rev-vdW-DF2//r²SCAN+rVV10 gives the reaction SiMe3(NMe2) → C5H14NSi* + H* (by C-H scission; SiMe3(NMe2) = (dimethylamino)trimethylsilane) on bare Ru(10-10) (0.92 nm² cell) (remark: not checked against measurements; its electronic state is in doubt; r2SCAN+rVV10's magnetism here may be an artefact) a reaction energy (from the separated reactants to the adsorbed products, with the surface annealed) of -2.08 eV.
optB88-vdW//rev-vdW-DF2 predicts that the reaction HI* + O* → OH* + I* on Mo(110) (remark: not checked against measurements) has a reaction energy (each species adsorbed separately) of -1.32 eV.